Simulation summary

HSE gives KNaAl2Po3Te (C2) an average distance from Na to its 10 nearest neighbors of 3.632 Å and an average distance from K to its 10 nearest neighbors of 3.632 Å.